Relaxed structures from a DFT study of Pd on Hf's site in HfZrO4 (P-1)

They can include metastable forms and reference structures, such as a clean host or a free molecule. Learned potentials proposed many of the starting structures, and made any amorphous part.

A periodic cell (Hf11O48PdZr12, charge -2), relaxed in r2SCAN with forces of up to 0.16 eV/Å left:
72
Lattice="-6.0065 5.1987 -5.2178 -6.0416 -5.2094 -5.2139 -3.3502 0.0228 10.493" pbc="T T T"
O -8.51 -0.907 -7.006
Zr -10.204 0.202 -6.734
Hf -7.297 -2.417 -6.259
Hf -7.316 2.834 -6.278
O -8.999 1.706 -5.977
O -10.933 -1.259 -5.311
O -6.481 -4.047 -5.243
O -11.356 1.301 -5.068
O -6.247 1.34 -5.073
O -8.134 -1.744 -4.374
O -8.073 3.49 -4.389
Hf -9.833 -2.812 -4.118
Hf -9.797 2.402 -4.099
Zr -12.056 -0.206 -3.669
Zr -6.913 -0.228 -3.726
Pd -4.408 -2.779 -3.391
O -8.636 0.894 -3.393
O -10.461 -1.351 -2.705
O -5.31 3.86 -2.707
O -5.405 -1.205 -2.64
O -10.943 1.366 -2.462
O -5.819 1.399 -2.471
O -5.872 -3.843 -2.428
O -12.761 -0.875 -1.753
O -7.671 -0.869 -1.756
O -2.484 -0.839 -1.753
O -7.61 4.36 -1.759
Zr -9.371 0.239 -1.488
Zr -4.231 0.256 -1.49
Zr -14.507 0.282 -1.434
Hf -6.457 2.845 -1.071
Hf -6.472 -2.352 -1.043
O -8.193 -3.44 -0.797
O -8.183 1.77 -0.786
O -3.09 1.808 -0.819
O -10.021 -1.285 -0.094
O -4.878 -1.261 -0.071
O -5.382 1.284 0.144
O -10.481 1.265 0.159
O -7.19 3.452 0.847
O -12.298 -1.803 0.871
O -7.204 -1.747 0.859
Hf -8.948 -2.826 1.11
Hf -8.932 2.403 1.125
Zr -0.845 -0.154 1.483
Zr -11.132 -0.249 1.566
Zr -6.023 -0.209 1.567
O -7.808 -4.377 1.755
O -12.898 0.68 1.772
O -7.763 0.876 1.811
O -2.646 0.873 1.798
O -9.532 -1.357 2.519
O -4.436 -1.345 2.533
O -9.549 3.851 2.557
O -10.08 -3.816 2.712
O -4.939 1.37 2.748
O -10.065 1.368 2.786
O -6.723 -0.817 3.506
Zr -3.344 0.219 3.726
Zr -8.492 0.24 3.771
Hf -5.662 -2.411 4.225
Hf -5.569 2.827 4.163
O -7.298 -3.458 4.255
O -7.288 1.764 4.457
O -9.281 -1.117 5.093
O -3.994 -1.263 5.158
O -9.065 3.932 5.181
O -4.469 1.275 5.339
O -6.233 -1.808 6.17
Hf -8.026 2.419 6.378
Zr -5.122 -0.212 6.787
O -6.876 0.865 7.057

A periodic cell (Hf11O48PdZr12), relaxed in r2SCAN with forces of up to 0.17 eV/Å left:
72
Lattice="-6.0065 5.1987 -5.2178 -6.0416 -5.2094 -5.2139 -3.3502 0.0228 10.493" pbc="T T T"
O -8.568 -0.86 -7.059
Zr -10.305 0.26 -6.723
Hf -7.387 -2.369 -6.322
Hf -7.352 2.806 -6.292
O -9.059 1.731 -5.993
O -10.939 -1.27 -5.316
O -6.236 -3.866 -5.053
O -6.25 1.242 -5.109
O -11.361 1.298 -5.014
O -8.131 -1.708 -4.458
O -8.085 3.477 -4.41
Hf -9.838 -2.813 -4.116
Hf -9.773 2.38 -4.095
Zr -6.888 -0.278 -3.676
Zr -12.049 -0.216 -3.661
O -8.612 0.872 -3.383
O -5.353 -1.524 -2.764
O -10.462 -1.356 -2.696
O -5.326 3.794 -2.713
O -5.817 1.301 -2.473
O -10.926 1.356 -2.436
O -6.004 -4.044 -2.266
O -7.618 -0.908 -1.776
O -2.501 -0.882 -1.795
O -7.684 4.261 -1.789
O -12.771 -0.865 -1.742
Zr -9.342 0.216 -1.477
Zr -4.228 0.198 -1.504
Zr -14.515 0.206 -1.447
Hf -6.463 -2.445 -1.065
Hf -6.454 2.813 -1.07
O -3.037 1.728 -0.807
O -8.219 -3.461 -0.735
O -8.158 1.719 -0.749
O -10.049 -1.256 -0.068
O -4.904 -1.28 -0.113
O -5.35 1.285 0.138
O -10.487 1.305 0.153
O -7.234 -1.724 0.837
O -7.21 3.488 0.828
O -12.374 -1.721 0.851
Hf -8.949 -2.788 1.146
Hf -8.922 2.402 1.131
Zr -11.224 -0.162 1.543
Zr -6.021 -0.227 1.53
Zr -0.86 -0.19 1.561
O -7.737 0.903 1.832
O -2.616 0.907 1.816
O -12.98 0.985 1.812
O -7.768 -4.292 1.875
O -9.608 -1.323 2.537
O -4.436 -1.347 2.51
O -9.539 3.875 2.551
O -10.09 -3.837 2.807
O -10.06 1.384 2.765
O -4.93 1.366 2.759
O -6.743 -0.879 3.453
Zr -3.335 0.247 3.725
Zr -8.458 0.253 3.72
Hf -5.511 -2.355 4.142
Hf -5.556 2.83 4.173
O -7.255 -3.465 4.447
O -7.281 1.761 4.457
O -9.077 -1.271 5.14
O -4.003 -1.255 5.145
O -9.128 3.947 5.165
O -4.486 1.308 5.393
Pd -7.964 -2.683 6.106
O -6.258 -1.723 6.052
Hf -8.041 2.388 6.361
Zr -5.123 -0.183 6.802
O -6.87 0.879 7.063

A periodic cell (Hf11O48PdZr12, charge -4), relaxed in r2SCAN with forces of up to 0.25 eV/Å left:
72
Lattice="-6.0065 5.1987 -5.2178 -6.0416 -5.2094 -5.2139 -3.3502 0.0228 10.493" pbc="T T T"
O -8.532 -0.915 -6.947
Zr -10.253 0.252 -6.651
Hf -7.32 -2.404 -6.275
Hf -7.329 2.835 -6.244
O -9.021 1.743 -5.902
O -6.592 -4.071 -5.274
O -10.941 -1.27 -5.272
O -6.241 1.309 -5.052
O -11.351 1.307 -4.995
O -8.125 -1.765 -4.347
O -8.053 3.49 -4.339
Hf -9.825 -2.827 -4.114
Hf -9.763 2.397 -4.041
Zr -6.853 -0.291 -3.666
Zr -12.072 -0.215 -3.663
O -8.605 0.868 -3.364
O -10.464 -1.358 -2.686
O -5.274 3.857 -2.692
O -5.41 -1.256 -2.55
O -5.824 1.395 -2.471
O -10.926 1.344 -2.423
O -5.943 -3.97 -2.293
O -2.488 -0.862 -1.764
O -12.761 -0.838 -1.757
O -7.697 -0.912 -1.733
O -7.617 4.32 -1.733
Zr -9.358 0.222 -1.459
Zr -4.247 0.188 -1.512
Hf -6.427 -2.386 -1.069
Hf -6.443 2.829 -1.062
O -8.225 -3.393 -0.798
O -8.143 1.745 -0.781
O -3.118 1.799 -0.813
O -10.033 -1.288 -0.077
O -4.851 -1.282 -0.027
O -5.379 1.257 0.138
O -10.408 1.283 0.187
O -12.331 -1.752 0.879
O -7.181 -1.768 0.888
O -7.136 3.374 0.882
Hf -8.926 -2.812 1.147
Hf -8.919 2.405 1.13
Zr -0.8 -0.117 1.526
O -7.904 -4.534 1.582
Zr -11.196 -0.194 1.61
Zr -6.016 -0.205 1.564
O -7.776 0.851 1.804
O -2.637 0.864 1.817
O -12.779 0.876 2.129
O -9.568 -1.305 2.517
O -4.436 -1.345 2.552
O -9.562 3.848 2.566
O -10.111 -3.781 2.69
O -4.928 1.383 2.744
O -10.04 1.392 2.827
O -6.662 -0.692 3.512
O -7.529 -3.143 3.649
Zr -8.535 -4.936 3.713
Zr -8.491 0.238 3.784
Zr -3.316 0.241 3.754
Hf -5.673 -2.352 4.187
Hf -5.557 2.84 4.175
O -7.302 1.808 4.447
O -3.88 -1.255 5.138
O -9.272 -1.14 5.103
O -9.09 3.912 5.185
O -4.495 1.296 5.335
Pd -7.428 -3.629 5.636
O -6.198 -1.639 6.005
Hf -8.037 2.425 6.383
Zr -5.13 -0.218 6.755
O -6.885 0.884 7.061

A periodic cell (Hf11O48PdZr12, charge -3, atomic moments summing to 1 μB), relaxed in r2SCAN with forces of up to 0.12 eV/Å left:
72
Lattice="-6.0065 5.1987 -5.2178 -6.0416 -5.2094 -5.2139 -3.3502 0.0228 10.493" pbc="T T T"
O -8.495 -0.895 -6.984
Zr -10.211 0.24 -6.783
Hf -7.296 -2.407 -6.257
Hf -7.314 2.839 -6.27
O -8.986 1.708 -5.966
O -10.935 -1.244 -5.318
O -6.478 -4.045 -5.249
O -11.35 1.316 -5.061
O -6.245 1.338 -5.071
O -8.129 -1.755 -4.365
O -8.067 3.486 -4.387
Hf -9.835 -2.808 -4.126
Hf -9.789 2.403 -4.097
Zr -12.047 -0.201 -3.674
Zr -6.915 -0.233 -3.704
Pd -4.413 -2.749 -3.395
O -8.629 0.897 -3.381
O -10.466 -1.353 -2.708
O -5.308 3.849 -2.707
O -5.467 -1.152 -2.556
O -10.934 1.358 -2.468
O -5.824 1.414 -2.474
O -6.012 -3.941 -2.362
O -7.728 -0.907 -1.756
O -7.641 4.317 -1.771
O -12.753 -0.866 -1.745
O -2.468 -0.828 -1.748
Zr -9.375 0.236 -1.48
Zr -4.234 0.24 -1.492
Zr -14.501 0.29 -1.433
Hf -6.465 -2.371 -1.056
Hf -6.451 2.85 -1.072
O -8.213 -3.44 -0.79
O -8.166 1.749 -0.776
O -3.094 1.819 -0.825
O -10.031 -1.286 -0.09
O -4.865 -1.266 -0.053
O -5.38 1.28 0.138
O -10.481 1.276 0.161
O -12.285 -1.839 0.877
O -7.203 -1.751 0.855
O -7.175 3.443 0.858
Hf -8.948 -2.821 1.109
Hf -8.928 2.407 1.121
Zr -0.835 -0.14 1.495
Zr -11.147 -0.245 1.573
Zr -6.025 -0.211 1.559
O -7.807 -4.382 1.745
O -12.911 0.6 1.762
O -7.767 0.871 1.806
O -2.662 0.863 1.783
O -9.523 -1.353 2.527
O -4.447 -1.348 2.536
O -9.538 3.854 2.559
O -10.063 -3.799 2.716
O -4.946 1.37 2.744
O -10.064 1.376 2.785
O -6.728 -0.809 3.489
Zr -3.337 0.223 3.721
Zr -8.498 0.239 3.769
O -7.286 -3.445 4.227
Hf -5.647 -2.387 4.218
Hf -5.572 2.824 4.162
O -7.294 1.767 4.447
O -3.91 -1.255 5.141
O -9.273 -1.115 5.105
O -9.054 3.936 5.182
O -4.477 1.275 5.338
O -6.161 -1.732 6.083
Hf -8.026 2.416 6.381
Zr -5.109 -0.211 6.776
O -6.885 0.854 7.057

A periodic cell (Hf11O48PdZr12, charge -1, atomic moments summing to 1 μB), relaxed in r2SCAN with forces of up to 0.17 eV/Å left:
72
Lattice="-6.0065 5.1987 -5.2178 -6.0416 -5.2094 -5.2139 -3.3502 0.0228 10.493" pbc="T T T"
O -8.553 -0.902 -7.022
Zr -10.27 0.253 -6.739
Hf -7.371 -2.378 -6.304
Hf -7.339 2.823 -6.281
O -9.045 1.739 -5.987
O -10.941 -1.276 -5.316
O -6.26 -3.872 -5.075
O -6.255 1.31 -5.088
O -11.354 1.301 -5.015
O -8.149 -1.73 -4.422
O -8.084 3.495 -4.405
Hf -9.844 -2.822 -4.121
Hf -9.774 2.386 -4.095
Zr -6.898 -0.269 -3.695
Zr -12.048 -0.214 -3.667
O -8.618 0.878 -3.386
O -5.359 -1.466 -2.745
O -10.47 -1.358 -2.704
O -5.326 3.795 -2.711
O -5.821 1.312 -2.473
O -10.927 1.357 -2.436
O -5.994 -4.037 -2.271
O -7.635 -0.91 -1.779
O -2.498 -0.875 -1.79
O -7.676 4.265 -1.789
O -12.773 -0.869 -1.748
Zr -9.346 0.214 -1.479
Zr -4.242 0.192 -1.511
Zr -14.509 0.232 -1.439
Hf -6.455 -2.436 -1.08
Hf -6.452 2.815 -1.073
O -8.16 1.721 -0.755
O -3.05 1.72 -0.801
O -8.214 -3.46 -0.75
O -10.04 -1.272 -0.091
O -4.899 -1.281 -0.102
O -5.368 1.274 0.137
O -10.479 1.295 0.159
O -12.353 -1.753 0.849
O -7.228 -1.731 0.829
O -7.208 3.484 0.828
Hf -8.951 -2.791 1.134
Hf -8.924 2.4 1.13
Zr -6.032 -0.229 1.536
Zr -11.217 -0.187 1.568
Zr -0.843 -0.17 1.555
O -7.746 0.896 1.819
O -2.622 0.897 1.816
O -7.771 -4.3 1.855
O -12.919 0.85 1.869
O -9.588 -1.339 2.519
O -4.443 -1.348 2.518
O -9.534 3.873 2.555
O -10.083 -3.836 2.794
O -10.06 1.388 2.776
O -4.934 1.362 2.756
O -6.754 -0.876 3.461
Zr -3.331 0.241 3.724
Zr -8.486 0.26 3.731
Hf -5.526 -2.357 4.158
Hf -5.561 2.828 4.169
O -7.238 -3.476 4.43
O -7.286 1.76 4.455
O -3.978 -1.258 5.142
O -9.227 -1.153 5.085
O -9.11 3.967 5.172
O -4.483 1.297 5.381
Pd -7.957 -2.668 6.11
O -6.234 -1.718 6.059
Hf -8.037 2.394 6.367
Zr -5.118 -0.189 6.8
O -6.872 0.874 7.059

A periodic cell (Hf11O48PdZr12, charge -1, atomic moments summing to 0.9 μB), relaxed in r2SCAN with forces of up to 0.17 eV/Å left:
72
Lattice="-6.0065 5.1987 -5.2178 -6.0416 -5.2094 -5.2139 -3.3502 0.0228 10.493" pbc="T T T"
O -8.578 -0.846 -7.063
Zr -10.322 0.282 -6.779
Hf -7.398 -2.364 -6.341
Hf -7.373 2.829 -6.321
O -9.091 1.765 -6.04
O -10.966 -1.252 -5.357
O -6.276 -3.871 -5.121
O -11.387 1.312 -5.063
O -6.286 1.278 -5.136
O -8.15 -1.714 -4.461
O -8.099 3.49 -4.429
Hf -9.858 -2.803 -4.163
Hf -9.803 2.399 -4.13
Zr -6.912 -0.259 -3.693
Zr -12.078 -0.207 -3.715
O -8.637 0.89 -3.423
O -5.349 3.837 -2.75
O -10.495 -1.35 -2.741
O -5.411 -1.333 -2.648
O -10.951 1.366 -2.499
O -5.856 1.366 -2.512
O -6.027 -3.983 -2.323
O -12.801 -0.873 -1.799
O -7.711 -0.904 -1.8
O -2.525 -0.852 -1.811
O -7.696 4.3 -1.809
Zr -14.535 0.226 -1.511
Zr -9.391 0.229 -1.52
Zr -4.29 0.197 -1.543
Hf -6.489 -2.398 -1.09
Hf -6.485 2.833 -1.108
O -8.264 -3.423 -0.799
O -8.2 1.744 -0.798
O -3.075 1.764 -0.85
O -10.084 -1.254 -0.107
O -4.918 -1.262 -0.088
O -10.525 1.307 0.113
O -5.392 1.292 0.1
O -12.389 -1.737 0.822
O -7.256 -1.73 0.823
O -7.226 3.466 0.799
Hf -8.989 -2.789 1.098
Hf -8.96 2.41 1.091
Zr -11.246 -0.168 1.524
Zr -6.052 -0.208 1.517
Zr -0.878 -0.159 1.521
O -7.842 -4.355 1.741
O -12.989 0.907 1.768
O -7.785 0.898 1.787
O -2.657 0.901 1.772
O -9.62 -1.324 2.503
O -4.462 -1.342 2.498
O -9.58 3.872 2.515
O -10.096 1.394 2.736
O -4.964 1.375 2.718
O -10.123 -3.824 2.75
O -6.758 -0.828 3.445
Zr -8.506 0.261 3.704
Zr -3.367 0.256 3.7
Hf -5.565 -2.357 4.106
Hf -5.591 2.836 4.132
O -7.255 -3.471 4.191
O -7.325 1.783 4.416
O -9.151 -1.22 5.111
O -4.019 -1.241 5.12
O -9.144 3.969 5.132
O -4.53 1.306 5.346
Pd -7.99 -2.728 6.04
O -6.284 -1.746 6.031
Hf -8.074 2.412 6.329
Zr -5.173 -0.19 6.76
O -6.923 0.875 7.013

A periodic cell (Hf11O48PdZr12, charge -4), relaxed in r2SCAN with forces of up to 0.19 eV/Å left:
72
Lattice="-6.0065 5.1987 -5.2178 -6.0416 -5.2094 -5.2139 -3.3502 0.0228 10.493" pbc="T T T"
O -8.565 -0.886 -7.026
Zr -10.303 0.299 -6.823
Hf -7.357 -2.38 -6.281
Hf -7.374 2.837 -6.281
O -8.957 1.624 -5.866
O -6.506 -4.005 -5.258
O -10.999 -1.225 -5.325
O -11.388 1.342 -5.065
O -6.265 1.352 -5.077
O -8.185 -1.733 -4.383
O -8.102 3.486 -4.388
Hf -9.882 -2.797 -4.145
Hf -9.81 2.395 -4.09
Zr -12.087 -0.189 -3.69
Zr -6.942 -0.238 -3.708
O -8.635 0.912 -3.348
Pd -3.825 -2.488 -2.887
O -10.513 -1.348 -2.721
O -5.35 3.852 -2.724
O -5.51 -1.185 -2.565
O -10.955 1.349 -2.484
O -5.867 1.413 -2.489
O -6.136 -4.019 -2.341
O -12.814 -0.878 -1.781
O -7.778 -0.926 -1.785
O -7.714 4.275 -1.807
O -2.402 -0.679 -1.656
Zr -9.398 0.24 -1.484
Zr -4.263 0.236 -1.506
Hf -6.461 -2.396 -1.118
Hf -6.489 2.857 -1.091
O -8.265 -3.431 -0.811
O -8.194 1.734 -0.768
O -3.154 1.857 -0.834
O -10.085 -1.262 -0.104
O -4.875 -1.262 -0.057
O -5.424 1.287 0.118
O -10.539 1.323 0.163
O -12.358 -1.775 0.84
O -7.243 -1.73 0.792
O -7.217 3.461 0.836
Hf -8.98 -2.788 1.083
Hf -8.965 2.422 1.112
Zr -6.065 -0.213 1.522
Zr -0.871 -0.114 1.472
Zr -11.23 -0.203 1.571
O -7.844 -4.357 1.727
O -12.974 0.705 1.779
O -7.792 0.901 1.791
O -2.718 0.867 1.756
O -9.58 -1.317 2.493
O -4.501 -1.345 2.531
O -9.589 3.864 2.533
O -10.081 -3.755 2.703
O -4.99 1.373 2.736
O -10.075 1.378 2.787
O -6.82 -0.847 3.374
Zr -3.365 0.23 3.709
Zr -8.541 -4.881 3.78
Zr -8.531 0.242 3.753
Hf -5.612 2.839 4.145
O -7.287 -3.469 4.215
Hf -5.687 -2.349 4.181
O -7.307 1.748 4.45
O -3.906 -1.243 5.126
O -9.335 -1.101 5.081
O -9.089 3.951 5.159
O -4.519 1.302 5.339
O -6.277 -1.475 5.867
Hf -8.072 2.428 6.372
Zr -5.137 -0.176 6.768
O -6.9 0.914 7.085

A periodic cell (Hf11O48PdZr12, charge -4), relaxed in r2SCAN with forces of up to 0.13 eV/Å left:
72
Lattice="-6.0065 5.1987 -5.2178 -6.0416 -5.2094 -5.2139 -3.3502 0.0228 10.493" pbc="T T T"
O -8.535 -0.919 -7.026
Zr -10.272 0.291 -6.819
Hf -7.323 -2.398 -6.269
Hf -7.339 2.823 -6.27
O -8.917 1.601 -5.861
O -6.473 -4.026 -5.251
O -10.966 -1.244 -5.318
O -11.355 1.322 -5.054
O -6.231 1.335 -5.068
O -8.157 -1.746 -4.381
O -8.075 3.467 -4.387
Hf -9.853 -2.815 -4.139
Hf -9.783 2.378 -4.086
Zr -12.056 -0.209 -3.683
Zr -6.92 -0.248 -3.703
O -8.602 0.903 -3.335
Pd -3.924 -2.512 -2.901
O -10.482 -1.366 -2.712
O -5.313 3.841 -2.723
O -5.494 -1.179 -2.545
O -10.923 1.329 -2.475
O -5.827 1.403 -2.48
O -6.133 -4.063 -2.325
O -7.756 -0.955 -1.781
O -12.782 -0.895 -1.774
O -7.692 4.241 -1.807
O -2.363 -0.707 -1.662
Zr -9.365 0.221 -1.473
Zr -4.222 0.212 -1.499
Hf -6.423 -2.419 -1.11
Hf -6.455 2.84 -1.085
O -8.23 -3.455 -0.797
O -8.153 1.709 -0.756
O -3.119 1.833 -0.825
O -10.05 -1.286 -0.093
O -4.84 -1.278 -0.045
O -5.389 1.268 0.128
O -10.496 1.296 0.168
O -12.33 -1.785 0.844
O -7.205 -1.749 0.805
O -7.184 3.441 0.844
Hf -8.942 -2.807 1.091
Hf -8.93 2.402 1.117
Zr -6.03 -0.23 1.532
Zr -0.847 -0.139 1.477
Zr -11.185 -0.231 1.583
O -7.812 -4.378 1.735
O -12.901 0.723 1.805
O -2.689 0.849 1.762
O -7.759 0.88 1.804
O -4.471 -1.365 2.538
O -9.536 -1.332 2.505
O -9.551 3.847 2.537
O -10.048 -3.771 2.709
O -4.959 1.357 2.744
O -10.046 1.366 2.793
O -6.776 -0.856 3.407
Zr -3.332 0.213 3.714
Zr -8.512 -4.904 3.784
Zr -8.498 0.228 3.763
O -7.26 -3.486 4.221
Hf -5.654 -2.378 4.192
Hf -5.58 2.823 4.151
O -7.276 1.734 4.457
O -3.867 -1.256 5.13
O -9.302 -1.116 5.093
O -9.057 3.928 5.164
O -4.489 1.285 5.345
O -6.203 -1.553 5.919
Hf -8.038 2.409 6.382
Zr -5.094 -0.192 6.769
O -6.868 0.883 7.081

A periodic cell (Hf23O96PdZr24, charge -2), relaxed in r2SCAN:
144
Lattice="4.2063 -10.4216 -5.2528 -4.2767 -10.3946 5.2606 -6.9153 -0.0147 -10.4522" pbc="T T T"
Zr -3.552 -10.601 -14.23
O -2.54 -9.076 -12.928
O -4.307 -11.277 -12.255
O -4.351 -6.117 -12.267
Zr -0.883 -10.225 -12.012
Hf -3.158 -12.797 -11.562
Hf -3.144 -7.582 -11.541
O -4.88 -13.857 -11.264
O -4.856 -8.675 -11.255
O -6.714 -11.67 -10.56
O -1.568 -11.702 -10.59
O -6.699 -6.495 -10.56
O -6.634 -1.332 -10.56
O -2.025 -9.14 -10.347
O -3.889 -12.148 -9.649
O -3.885 -6.952 -9.647
Hf -5.621 -13.217 -9.355
Hf -5.618 -8.027 -9.351
Hf -0.466 -8.043 -9.384
Hf -5.584 -2.831 -9.361
Zr -7.864 -15.853 -8.965
Zr -2.729 -15.858 -8.939
Zr -7.856 -10.63 -8.917
Zr -2.695 -10.633 -8.947
Zr -7.825 -5.437 -8.909
Zr -2.685 -5.44 -8.932
O -4.456 -14.744 -8.66
O 0.694 -9.561 -8.681
O -4.421 -9.53 -8.66
O -4.425 -4.365 -8.654
Pd -5.355 -18.403 -8.629
O -6.238 -11.752 -7.951
O -1.119 -11.777 -7.973
O -1.105 -6.581 -7.962
O -6.348 -16.824 -7.878
O -6.246 -6.568 -7.947
O -6.217 -1.376 -7.945
O -1.621 -14.26 -7.726
O -6.76 -14.226 -7.71
O -6.73 -9.058 -7.723
O -1.607 -9.061 -7.729
O -6.724 -3.853 -7.711
O -3.432 -16.467 -6.99
O -8.561 -11.307 -7.007
O -3.414 -11.278 -7.019
O 1.705 -11.292 -7.045
O -3.411 -6.092 -7.014
O -8.528 -6.033 -6.962
Zr -0.014 -10.184 -6.753
Zr -5.183 -15.379 -6.73
Zr -5.162 -10.185 -6.746
Zr -5.16 -5.005 -6.731
Hf -2.275 -18.005 -6.321
Hf -7.4 -12.798 -6.302
Hf -2.251 -12.795 -6.317
Hf -7.471 -7.632 -6.256
Hf -2.243 -7.603 -6.311
O -9.104 -8.681 -6.227
O 1.116 -8.64 -6.07
O -3.952 -19.124 -6.004
O -9.11 -13.893 -6.004
O -3.972 -13.853 -6.032
O -3.964 -8.668 -6.03
O -3.941 -3.486 -6.027
O -0.708 -16.897 -5.352
O -5.827 -16.899 -5.308
O -5.808 -11.702 -5.338
O -0.685 -11.687 -5.345
O -5.799 -6.48 -5.315
O -0.689 -6.484 -5.344
O -6.286 -14.352 -5.093
O -1.16 -14.335 -5.112
O -6.278 -9.155 -5.11
O -1.175 -9.139 -5.11
O -6.27 -3.923 -5.099
O -1.126 -3.935 -5.111
O -3.025 -17.361 -4.419
O -8.094 -12.232 -4.374
O -3.001 -12.154 -4.408
O 2.134 -12.139 -4.439
O 2.098 -6.952 -4.434
O -2.999 -6.95 -4.406
O -2.971 -1.757 -4.415
O -8.038 -7.028 -4.307
Hf 0.415 -8.029 -4.153
Hf -4.723 -13.231 -4.13
Hf 0.42 -13.22 -4.148
Hf -4.734 -8.015 -4.138
Hf -4.698 -2.82 -4.134
Zr -1.823 -15.852 -3.698
Zr -6.931 -10.66 -3.701
Zr -1.816 -10.63 -3.702
Zr -1.802 -5.43 -3.703
O 1.568 -14.741 -3.455
O -8.701 -9.752 -3.485
O 1.571 -9.546 -3.453
O -3.562 -14.744 -3.43
O -3.556 -9.539 -3.434
O -3.532 -4.333 -3.422
O -0.236 -16.967 -2.758
O -5.336 -11.783 -2.707
O -0.229 -11.766 -2.729
O -5.335 -6.558 -2.704
O -0.232 -6.567 -2.731
O -0.765 -19.441 -2.565
O -5.865 -14.267 -2.471
O -0.742 -14.251 -2.494
O -5.859 -9.052 -2.496
O -0.725 -9.054 -2.492
O -0.712 -3.851 -2.492
O -2.567 -16.498 -1.805
O -7.638 -11.303 -1.75
O -2.533 -11.268 -1.779
O -2.517 -6.064 -1.772
Zr -4.263 -15.402 -1.5
Zr 0.832 -15.383 -1.502
Zr -4.271 -10.178 -1.509
Zr 0.885 -10.18 -1.527
Zr -4.25 -4.971 -1.496
Zr 0.879 -4.984 -1.523
Hf -6.489 -12.812 -1.051
Hf -1.36 -12.788 -1.074
Hf -1.35 -7.591 -1.079
Hf -1.32 -2.373 -1.076
Hf -1.338 -18.021 -1.047
O -3.089 -13.863 -0.799
O -3.082 -8.643 -0.824
O -3.051 -3.447 -0.799
O 0.029 -16.743 -0.186
O -4.929 -11.68 -0.093
O -0.51 -19.658 -0.03
O -0.281 -14.257 0.138
O -5.395 -9.126 0.108
O -0.264 -9.113 0.119
O -0.246 -3.932 0.125
O -2.117 -12.152 0.818
O -2.093 -6.953 0.836
Hf -3.839 -13.213 1.115
Hf -3.827 -8.021 1.1
Zr -6.046 -10.618 1.547
O -2.698 -9.585 1.733
O -2.687 -14.724 1.814
O -4.489 -11.765 2.523
Zr -3.392 -10.128 3.757
